Calculations on tetragonal FeCo2MnN (P4/mmm) with PBEsol+SOC yield a net magnetic moment μ of 1.58 Bohr magnetons per atom. Calculations on SrMnSnSb (Cmcm) with LDA yield a net magnetic moment μ of 0.92 Bohr magnetons per atom.